At the r2SCAN level, Ta40W35Si25, amorphous phase (non-spin-polarized DFT, bonding tolerance of 0.45 Å on the covalent radii sum) (remark: a learned potential made the glass) shows a mean number of Si neighbors around W of 2.53, a mean number of Ta neighbors around W of 6.26 and a partial coordination number of W around W of 4.27.